First-principles data

formula	space group	method	theoretical Eg^dir (G0W0+SOC) [eV]	theoretical G₀W₀+SOC gap difference Eg(direct) − Eg(fundamental) [eV]
MgBe3Te4	Pm	G₀W₀@r2SCAN (with r2SCAN's spin-orbit coupling added)	3.38	0.00
Zn3BeSe4	P-43m	G₀W₀@r2SCAN (with r2SCAN's spin-orbit coupling added)	3.27	0.00
Cs2Sr2SbAsO6	P-3	G₀W₀@r2SCAN (with r2SCAN's spin-orbit coupling added)	5.49	0.19
Rb2BiNbO6	Fm-3m	G₀W₀@r2SCAN (with r2SCAN's spin-orbit coupling added)	1.95	0.04
Cd2TaN3	Cmc2_1	G₀W₀@r2SCAN (with r2SCAN's spin-orbit coupling added)	2.91	0.73
B4As3P	Pmn2_1	G₀W₀@r2SCAN (with r2SCAN's spin-orbit coupling added)	1.95	0.10
CsGeTe2	P2_1/c	G₀W₀@r2SCAN (with r2SCAN's spin-orbit coupling added)	1.60	0.06
Heusler Ru2TiSn	Fm-3m	G₀W₀@r2SCAN (with r2SCAN's spin-orbit coupling added)	0.27	0.16
RbWSbO6	Ima2	G₀W₀@r2SCAN (with r2SCAN's spin-orbit coupling added)	5.06	0.12
SrPb4SeS4	I4/m	G₀W₀@r2SCAN (with r2SCAN's spin-orbit coupling added)	1.38	0.02
Na4SrBi2	Fd-3m	G₀W₀@r2SCAN (with r2SCAN's spin-orbit coupling added)	0.79	0.00
rhombohedral BaTiO3	R3m	G₀W₀@r2SCAN (with r2SCAN's spin-orbit coupling added)	4.38	0.31